V6CrFe5 (space group Immm) by r²SCAN => plasma frequency 3.51 eV, rms Fermi velocity 3.05 ×10⁵ m/s, resistivity times mean free path 13.2 ×10⁻¹⁶ Ω m², lowest plasma frequency 3.25 eV, highest plasma frequency 3.79 eV, resistivity times mean free path along best axis 11.5 ×10⁻¹⁶ Ω m²
Pd4CuAgAu2 (space group P4/mmm) by r²SCAN => plasma frequency 5.63 eV, rms Fermi velocity 6.37 ×10⁵ m/s, resistivity times mean free path 11.0 ×10⁻¹⁶ Ω m², lowest plasma frequency 5.55 eV, highest plasma frequency 5.78 eV, resistivity times mean free path along best axis 10.7 ×10⁻¹⁶ Ω m²
hexagonal As4 Rh6 Y1 (space group P-6m2, #187) by r²SCAN => plasma frequency 2.63 eV, rms Fermi velocity 2.90 ×10⁵ m/s, resistivity times mean free path 22.0 ×10⁻¹⁶ Ω m², lowest plasma frequency 2.54 eV, highest plasma frequency 2.79 eV, resistivity times mean free path along best axis 20.2 ×10⁻¹⁶ Ω m²
orthorhombic Al1 Sb1 Y2 (space group Amm2, #38) by r2SCAN+rVV10 => plasma frequency 3.56 eV, rms Fermi velocity 4.89 ×10⁵ m/s, resistivity times mean free path 19.4 ×10⁻¹⁶ Ω m², lowest plasma frequency 2.05 eV, highest plasma frequency 5.17 eV, resistivity times mean free path along best axis 9.18 ×10⁻¹⁶ Ω m²
tetragonal In1 Zn4 Zr5 (space group P4/mmm, #123) by r²SCAN => plasma frequency 2.61 eV, rms Fermi velocity 3.59 ×10⁵ m/s, resistivity times mean free path 27.3 ×10⁻¹⁶ Ω m², lowest plasma frequency 1.41 eV, highest plasma frequency 3.03 eV, resistivity times mean free path along best axis 20.1 ×10⁻¹⁶ Ω m²
tetragonal Mg2 N1 Sn1 Y1 (space group P4/mmm, #123) by r²SCAN => plasma frequency 0.98 eV, rms Fermi velocity 4.05 ×10⁵ m/s, resistivity times mean free path 239 ×10⁻¹⁶ Ω m², lowest plasma frequency 0.37 eV, highest plasma frequency 1.17 eV, resistivity times mean free path along best axis 173 ×10⁻¹⁶ Ω m²
orthorhombic Co1 Sc2 Zn1 (space group Cmcm, #63) by r²SCAN => plasma frequency 4.00 eV, rms Fermi velocity 4.68 ×10⁵ m/s, resistivity times mean free path 16.0 ×10⁻¹⁶ Ω m², lowest plasma frequency 3.67 eV, highest plasma frequency 4.28 eV, resistivity times mean free path along best axis 13.8 ×10⁻¹⁶ Ω m²
tetragonal Pd15 Sb4 Y1 (space group P4/mmm, #123) by r²SCAN => plasma frequency 3.06 eV, rms Fermi velocity 3.33 ×10⁵ m/s, resistivity times mean free path 19.6 ×10⁻¹⁶ Ω m², lowest plasma frequency 1.68 eV, highest plasma frequency 3.56 eV, resistivity times mean free path along best axis 14.7 ×10⁻¹⁶ Ω m²
orthorhombic Ga4 Ir2 Y1 Zr1 (space group Amm2, #38) by r²SCAN => plasma frequency 3.99 eV, rms Fermi velocity 4.38 ×10⁵ m/s, resistivity times mean free path 14.6 ×10⁻¹⁶ Ω m², lowest plasma frequency 3.00 eV, highest plasma frequency 4.80 eV, resistivity times mean free path along best axis 10.2 ×10⁻¹⁶ Ω m²
tetragonal Ag3 Ba2 Ga4 Mg1 (space group P-4m2, #115) by r²SCAN => plasma frequency 4.21 eV, rms Fermi velocity 5.17 ×10⁵ m/s, resistivity times mean free path 15.5 ×10⁻¹⁶ Ω m², lowest plasma frequency 3.07 eV, highest plasma frequency 4.68 eV, resistivity times mean free path along best axis 12.1 ×10⁻¹⁶ Ω m²
Zr2Pd2Sn (space group P4/mbm) by r²SCAN => plasma frequency 3.72 eV, rms Fermi velocity 4.41 ×10⁵ m/s, resistivity times mean free path 16.8 ×10⁻¹⁶ Ω m², lowest plasma frequency 2.83 eV, highest plasma frequency 5.06 eV, resistivity times mean free path along best axis 9.93 ×10⁻¹⁶ Ω m²
CaMg2Ag4Zn (space group R-3m) by r²SCAN => plasma frequency 6.31 eV, rms Fermi velocity 9.44 ×10⁵ m/s, resistivity times mean free path 12.2 ×10⁻¹⁶ Ω m², lowest plasma frequency 5.77 eV, highest plasma frequency 6.57 eV, resistivity times mean free path along best axis 11.4 ×10⁻¹⁶ Ω m²
rhombohedral Ti7 V6 (space group R-3m, #166) by r²SCAN => plasma frequency 2.41 eV, rms Fermi velocity 1.55 ×10⁵ m/s, resistivity times mean free path 15.0 ×10⁻¹⁶ Ω m², lowest plasma frequency 1.42 eV, highest plasma frequency 2.77 eV, resistivity times mean free path along best axis 11.8 ×10⁻¹⁶ Ω m²
Ca6Zn5Ga (space group Cmmm) by r²SCAN => plasma frequency 4.92 eV, rms Fermi velocity 6.18 ×10⁵ m/s, resistivity times mean free path 13.7 ×10⁻¹⁶ Ω m², lowest plasma frequency 4.76 eV, highest plasma frequency 5.10 eV, resistivity times mean free path along best axis 12.5 ×10⁻¹⁶ Ω m²
orthorhombic Ca1 In2 Pd5 (space group Immm, #71) by r²SCAN => plasma frequency 4.05 eV, rms Fermi velocity 5.99 ×10⁵ m/s, resistivity times mean free path 20.7 ×10⁻¹⁶ Ω m², lowest plasma frequency 3.13 eV, highest plasma frequency 5.13 eV, resistivity times mean free path along best axis 15.8 ×10⁻¹⁶ Ω m²
rhombohedral Ag1 Cu1 Rh2 Sc4 (space group R-3m, #166) by r²SCAN => plasma frequency 5.31 eV, rms Fermi velocity 5.54 ×10⁵ m/s, resistivity times mean free path 10.1 ×10⁻¹⁶ Ω m², lowest plasma frequency 5.29 eV, highest plasma frequency 5.32 eV, resistivity times mean free path along best axis 10.0 ×10⁻¹⁶ Ω m²
monoclinic Ir1 S6 Te2 (space group C2/m, #12) by r2SCAN+rVV10 => plasma frequency 1.64 eV, rms Fermi velocity 3.43 ×10⁵ m/s, resistivity times mean free path 65.0 ×10⁻¹⁶ Ω m², lowest plasma frequency 1.04 eV, highest plasma frequency 2.20 eV, resistivity times mean free path along best axis 36.0 ×10⁻¹⁶ Ω m²
tetragonal ordered Hf3In0.75Al0.25 (space group P4/mmm, #123) by r²SCAN => plasma frequency 3.12 eV, rms Fermi velocity 3.30 ×10⁵ m/s, resistivity times mean free path 17.5 ×10⁻¹⁶ Ω m², lowest plasma frequency 3.02 eV, highest plasma frequency 3.17 eV, resistivity times mean free path along best axis 16.7 ×10⁻¹⁶ Ω m²
Sm3Ru (space group Pnma) by r²SCAN => plasma frequency 1.81 eV, rms Fermi velocity 2.17 ×10⁵ m/s, resistivity times mean free path 35.4 ×10⁻¹⁶ Ω m², lowest plasma frequency 1.70 eV, highest plasma frequency 1.95 eV, resistivity times mean free path along best axis 32.3 ×10⁻¹⁶ Ω m²
orthorhombic Ni1 P2 V3 (space group Pmc2_1, #26) by r²SCAN => plasma frequency 1.33 eV, rms Fermi velocity 1.18 ×10⁵ m/s, resistivity times mean free path 35.4 ×10⁻¹⁶ Ω m², lowest plasma frequency 1.25 eV, highest plasma frequency 1.45 eV, resistivity times mean free path along best axis 30.6 ×10⁻¹⁶ Ω m²
Pt2TeSe (space group R3m) by r2SCAN+rVV10 => plasma frequency 5.93 eV, rms Fermi velocity 7.73 ×10⁵ m/s, resistivity times mean free path 11.2 ×10⁻¹⁶ Ω m², lowest plasma frequency 4.72 eV, highest plasma frequency 6.45 eV, resistivity times mean free path along best axis 9.59 ×10⁻¹⁶ Ω m²
cubic Fe5 Y1 (space group F-43m, #216) by r²SCAN => plasma frequency 3.30 eV, rms Fermi velocity 2.11 ×10⁵ m/s, resistivity times mean free path 14.6 ×10⁻¹⁶ Ω m², spin polarisation of current 40 %
tetragonal Mg1 Sc1 Y1 (space group P4/nmm, #129) by r²SCAN => plasma frequency 2.46 eV, rms Fermi velocity 3.03 ×10⁵ m/s, resistivity times mean free path 29.9 ×10⁻¹⁶ Ω m², lowest plasma frequency 0.87 eV, highest plasma frequency 2.95 eV, resistivity times mean free path along best axis 21.2 ×10⁻¹⁶ Ω m²
Fe2CoSi (space group Immm) by r²SCAN => plasma frequency 5.48 eV, rms Fermi velocity 5.55 ×10⁵ m/s, resistivity times mean free path 10.1 ×10⁻¹⁶ Ω m², lowest plasma frequency 5.18 eV, highest plasma frequency 5.83 eV, resistivity times mean free path along best axis 8.38 ×10⁻¹⁶ Ω m²
tetragonal Rh4 Sb3 Sr2 Y1 (space group P-4m2, #115) by r²SCAN => plasma frequency 2.63 eV, rms Fermi velocity 3.61 ×10⁵ m/s, resistivity times mean free path 27.7 ×10⁻¹⁶ Ω m², lowest plasma frequency 2.61 eV, highest plasma frequency 2.63 eV, resistivity times mean free path along best axis 26.8 ×10⁻¹⁶ Ω m²
monoclinic Cu3 Pt4 Rh2 (space group C2/m, #12) by r²SCAN => plasma frequency 4.09 eV, rms Fermi velocity 2.85 ×10⁵ m/s, resistivity times mean free path 9.86 ×10⁻¹⁶ Ω m², lowest plasma frequency 2.48 eV, highest plasma frequency 5.53 eV, resistivity times mean free path along best axis 5.73 ×10⁻¹⁶ Ω m²
tetragonal Am1 Rb1 Te4 (space group P4/nbm, #125) by r2SCAN+rVV10 => plasma frequency 1.55 eV, rms Fermi velocity 2.56 ×10⁵ m/s, resistivity times mean free path 69.6 ×10⁻¹⁶ Ω m², lowest plasma frequency 0.14 eV, highest plasma frequency 1.89 eV, resistivity times mean free path along best axis 47.2 ×10⁻¹⁶ Ω m²
La5Mg3 (space group P4/mmm) by r²SCAN => plasma frequency 2.81 eV, rms Fermi velocity 3.41 ×10⁵ m/s, resistivity times mean free path 23.5 ×10⁻¹⁶ Ω m², lowest plasma frequency 1.72 eV, highest plasma frequency 3.22 eV, resistivity times mean free path along best axis 18.1 ×10⁻¹⁶ Ω m²
monoclinic Al3 Rh7 (space group C2/m, #12) by r²SCAN => plasma frequency 3.50 eV, rms Fermi velocity 3.28 ×10⁵ m/s, resistivity times mean free path 14.4 ×10⁻¹⁶ Ω m², lowest plasma frequency 2.33 eV, highest plasma frequency 4.44 eV, resistivity times mean free path along best axis 9.34 ×10⁻¹⁶ Ω m²
Ca2AgGa (space group Fm-3m) by r²SCAN => plasma frequency 5.60 eV, rms Fermi velocity 7.10 ×10⁵ m/s, resistivity times mean free path 11.6 ×10⁻¹⁶ Ω m²
monoclinic Ba3 Hf1 P3 (space group P2_1/c, #14) by r2SCAN+rVV10 => plasma frequency 0.48 eV, rms Fermi velocity 1.20 ×10⁵ m/s, resistivity times mean free path 278 ×10⁻¹⁶ Ω m², lowest plasma frequency 0.39 eV, highest plasma frequency 0.59 eV, resistivity times mean free path along best axis 200 ×10⁻¹⁶ Ω m²
SrAt3 (space group P21/m) by r2SCAN+rVV10 => plasma frequency 3.76 eV, rms Fermi velocity 14.4 ×10⁵ m/s, resistivity times mean free path 50.0 ×10⁻¹⁶ Ω m², lowest plasma frequency 0.09 eV, highest plasma frequency 6.51 eV, resistivity times mean free path along best axis 16.7 ×10⁻¹⁶ Ω m²